DFT results

According to DD-PBE0, interstitial H in amorphous In-Ga oxide (In:Ga = 1:5) (180-atom sample no. 4) (remark: a learned potential made the glass; the activation energy is too high, to judge by measurements) has a migration energy for long-range transport measured from the global-minimum site, charge state +1 of 1.47 eV.
According to DFT-HSE06, H_i in a-Ga-Zn-O (Ga:Zn = 2:1) (number of atoms: 168, sample index: 1) (remark: a learned potential made the glass; the activation energy is too high, to judge by measurements) has a migration energy for long-range transport measured from the global-minimum site, charge state +1 of 1.37 eV.